r2SCAN+rVV10 predicts that a C atom (bonded to 2 H, and to 2 Ir of the surface) of intact adsorbed CH2 on clean Ir(111) surface (coverage 0.98 × 10¹⁴ cm⁻²) (remark: at best metastable, as a reacted form is lower) has a shortest bond length C-H of 1.09 Å, a longest bond length C-H of 1.10 Å, a bond length C-Ir (to the surface) of 2.06 Å and a height above the adsorbate-free surface's top heavy atom of 1.7 Å.
r2SCAN gives 3C-SiC (F-43m) at a substitutional Zn doping level of 7.6×10²⁰/cm³ (1.56% of C sites) (periodic neutral impurities, r2SCAN lattice of the undoped host, spin-orbit coupling neglected) (remark: not checked against measurements) a computed band gap of the undoped host of 1.720 eV.
r2SCAN+rVV10 predicts that GeH4 on clean monoclinic HfO2(001) (undissociated, 0.95 molecules/nm²) (remark: the surface is metastable, as it has a lower form; at best metastable, as a reacted form is lower in r2SCAN+rVV10) has a net Bader charge on the adsorbate of 0.04 e and a vacuum level shift on adsorption of -0.55 eV.
rev-vdW-DF2//r2SCAN+rVV10 predicts that XeF2 adsorbed on Ge(100)-(2×1) with one OH and one H per dimer, all OH on the same side of the row (coverage 0.78 per nm², reacted: split into Xe (unbound) and 2 × F (on Ge), 2 Xe-F bonds opened) (remark: not checked against measurements; other products may be lower) has a reactive adsorption energy from the gas (negative if exothermic) of -5.03 eV.
LC-ωPBE-D3(BJ)/SMD//B3LYP-D4 predicts that the aqueous cleavage of the Si-O bond of Si(CH3)(OH)2-OSiH3 (a cluster model of a low-k organosilicate) by HF (2 further explicit waters, etchant at 1 mol/L, associative path) (remark: this method missed its lab check) has a Gibbs energy barrier at 25 °C (largest rise from the reactants or any minimum reached first) of 73.4 kJ/mol and a log10 of the Eyring rate per bond in s⁻¹ (25 °C, 1 mol/L of etchant) of -0.1.
optB88-vdW//rev-vdW-DF2 predicts that the reaction Ru(Me-amd)2(CO)2* → Ru(CH3NC(CH3)NCH2)(Me-amd)(CO)2* + H* on Ru(0001) precovered with 4.4 C2H5 per nm² (1.59 nm² cell, Me-amd: N,N'-dimethylacetamidinate) (remark: the same calculation in rev-vdW-DF2 missed its lab check on clean surfaces' barriers; the layer rearranges into a higher form than its reference, and a lower one may exist; the search may have missed a lower arrangement of the layer; it binds differently on the clean surface) has an energy of the transition state less that on the clean surface, both relative to the gas of 2.54 eV.
rev-vdW-DF2 gives Al(CH3)2Cl(ads) → Al(CH3)Cl(ads) + CH3(ads) on Al3Ti(110) (Al termination, I precoverage 6.4 nm⁻²) (slab area 1.4 × 10⁻¹⁴ cm² per cell) (remark: this method missed its lab check on clean surfaces' barriers; the surface itself rearranges; the layer rearranges into a lower form than its reference; an adsorbed state may be short-lived; the layer has a lower arrangement that the search missed; the barrier may be too high, as the path starts above the reactants' lowest state; counts from the reactant's rearranged layer; the top may be too high, as its layer is in a higher form than the reactant's; DFT didn't follow the whole path) an activation barrier from the adsorbed reactant of 1.83 eV.
LC-ωPBE-D3(BJ)/SMD//B3LYP-D4 predicts that the aqueous oxidation of the Si-Si bond of Si(SiH3)(OH)2-SiH3 (a cluster model of silicon) by Cl2 (3 further explicit waters, etchant at 1 mol/L, one-step oxidation) (remark: this method missed its lab check) has a Gibbs energy barrier at 25 °C (largest rise from the reactants or any minimum reached first) of 79.5 kJ/mol and a log10 of the Eyring rate per bond in s⁻¹ (25 °C, 1 mol/L of etchant) of -1.1.
r2SCAN predicts that a Ga atom (bonded to 5 O; 2.90 Å from the defect) at interstitial H (charge -1; as H on metal; nearest metals Ga at 1.5 Å, Ga at 1.7 Å, Ga at 2.9 Å, In at 3.0 Å and In at 3.3 Å) in amorphous In-Ga oxide (In:Ga = 1:1) (remark: not checked against measurements; a learned potential made the glass; usually not the lowest form at this charge; without the cell's charged background, about 0.2 eV higher per unit of positive charge; with the core hole its sign may differ) has an initial-state Ga 1s binding-energy shift (relative to its element's mean in the defect-free film) of -0.07 eV and an initial-state Ga 1s binding-energy shift (relative to the same atom without the defect) of -0.16 eV.
r2SCAN+rVV10 predicts that a surface F atom (bonded to Al, and to Zr of the adsorbate; 0.1 Å below the adsorbate-free surface's top heavy atom; one of 2 alike) beside intact adsorbed ZrCl4 on AlN(0001) surface with three F atoms per four surface Al atoms (coverage 1.00 × 10¹⁴ cm⁻²) (remark: the slab has an unscreened polarization field; a bond of the surface opens) has a bond length F-Al of 1.72 Å and a bond length F-Zr (to the adsorbate) of 2.14 Å.
RPBE//rev-vdW-DF2 predicts that the reaction AlH(CH3)2* → AlH(CH3)* + CH3* on Al-terminated RuAl(100) precovered with 1.9 chd per nm² (1.61 nm² cell, chd: 1,3-cyclohexadiene) (remark: this method puts whole depositions too far uphill) has a reaction energy (each species adsorbed separately) of 0.15 eV.
PBEsol ΔSCF on r2SCAN+rVV10 geometries gives an N atom (bonded to 2 C and Ti) of intact adsorbed Ti(NMe2)4 on clean β-Si3N4(0001) slab (coverage 0.67 × 10¹⁴ cm⁻²) (remark: not checked against measurements; the surface is metastable, as it has a lower form; at best metastable, as a reacted form is lower; less sure, as electrons probably drifted into a level that the hole pulls down) a core-level N 1s binding-energy shift (relative to N bonded to 2 C and Ti in gaseous Ti(NMe2)4) of 2.03 eV.
HSE06 predicts that the K_Al defect in B3 aluminum antimonide (remark: not converged with the cell's size; spin-orbit coupling matters here, and is left out) has a transition level above valence band (0/-1) of 0.52 eV and a transition level below conduction band (0/-1) of 1.24 eV.
HSE06 on r2SCAN geometries gives an O atom (bonded to 3 Ga; 2.06 Å from the defect) at an O vacancy (charge +2; the missing O was bonded to 3 Ga; nearest metals Ga at 1.8 Å, Ga at 1.9 Å, Ga at 2.6 Å, Ga at 3.2 Å and Ga at 3.3 Å) in amorphous gallium zinc oxide with an atomic Ga:Zn ratio of 5:1 (remark: such values missed their lab check; a learned potential made the glass; includes a lasting rearrangement of the glass) a quadrupole coupling C_Q of ¹⁷O of 6.08 MHz.
CCSD(T)//ωB97X-D3(BJ) predicts that the gas-phase ion-pair formation e⁻ + Y(iPr)Cl2 → Y(iPr)Cl⁺ + Cl⁻ + e⁻ (remark: not checked against measurements) has a thermochemical threshold energy at 0 K of 7.52 eV.
r2SCAN gives an In atom (bonded to 5 O; 2.66 Å from the defect) at interstitial H (charge +1; as a hydroxyl; nearest metals In at 2.5 Å, In at 2.6 Å, In at 2.7 Å, In at 2.8 Å and In at 2.9 Å) in amorphous In2O3 (remark: such values missed their lab check, which had only other elements; a learned potential made the glass; the sign means little, as η is near 1) a quadrupole coupling C_Q of ¹¹⁵In of -183 MHz and a field-gradient asymmetry η of 0.91.
ωB97M-V//ωB97X-D3(BJ) predicts that the gas-phase dissociation PMe2(tBu)⁺ → PMe2⁺ + tBu (remark: not checked against measurements) has a dissociation energy at 0 K of 3.05 eV.
rev-vdW-DF2 predicts that dissociation of adsorbed SiCl4 into SiCl3* and Cl* on Si-terminated WSi2(112) (tetragonal phase) bearing 4.0 N(CH3)2 per nm² (slab area 1.24 × 10⁻¹⁴ cm² per cell) (remark: this method missed its lab check on clean surfaces' barriers; the barrier may be too low, as DFT didn't follow the whole path) has an activation barrier from the adsorbed reactant of 0.86 eV and an energy of the transition state relative to the gas-phase reactant of 0.50 eV.
transition-state theory on PBE0-D3(BJ) with Lindemann falloff gives the gas-phase reaction Al(N(CH3)2)2(Me-amd) → AlH(N(CH3)2)(Me-amd) + CH3NCH2 (Me-amd: N,N'-dimethylacetamidinate) (remark: the same calculation in ωB97M-V missed its lab check on main-group rates) a log10 of the rate constant in s⁻¹ (300 °C, in 100 Pa of N2) of -5.9.
r2SCAN ΔSCF gives an O atom (neighbours Zn at 1.91 Å (which has 3 O), Zn at 1.97 Å (4 O), Zn at 2.02 Å (4 O), Zn at 2.03 Å (4 O); 2.91 Å from the defect) at an O vacancy holding one H (charge +1; as H on metal; the missing O was bonded to 1 In and 3 Zn; nearest metals Zn at 1.8 Å, Zn at 2.0 Å, In at 2.4 Å, Zn at 2.5 Å and Zn at 3.0 Å) in amorphous In-Zn oxide (In:Zn = 1:3) (remark: not checked against measurements; a learned potential made the glass; without the cell's charged background, about 0.2 eV higher per unit of positive charge) a core-level O 1s binding-energy shift (relative to its element's mean in the defect-free film) of 0.31 eV.
rev-vdW-DF2 on r2SCAN+rVV10 geometries predicts that isolated Cs atom on defective free-standing ML InSe (one V_Se, upper face) (remark: not checked against measurements; may not be converged) has a barrier to pass through the sheet from where it lands (from above) of 2.99 eV and a barrier to pass through the sheet from where it lands (from below) of 3.15 eV.
r2SCAN+rVV10 gives a vertical stack of monolayer ZrS2 (top) and polar monolayer CuInP2Se6 (bottom) (√3×√3 ZrS2 on the Cu side of the 1×1 polar layer, rotated 30°, polar layer strained to match and polarized toward the interface) (remark: not checked against measurements) an interlayer binding energy of 17.65 meV/Å², an interlayer spacing between the facing atomic planes of 3.150 Å, an electrostatic potential step (vacuum above minus below) of 0.241 V and an electron transfer from the polar layer to ZrS2 of 4.00 ×10¹² cm⁻².
DD-PBE0 gives H interstitial in amorphous InGaZnO4 (cooling rate 270 K/ps) (168-atom supercell, sample 8) (remark: a learned potential made the glass; the activation energy is too high, to judge by measurements) a long-range migration barrier from the deepest site (charge +1) of 0.99 eV.
ωB97X-D3(BJ) gives gaseous Cr(CO)4(CNMe) (name: tetracarbonyl(methyl isocyanide)chromium) a Hirshfeld charge on the Cr atom of 0.26 e, a least positive Hirshfeld charge on one carbonyl ligand of -0.15 e, a most positive Hirshfeld charge on one carbonyl ligand of -0.08 e and a Hirshfeld charge on the methyl isocyanide ligand of 0.14 e.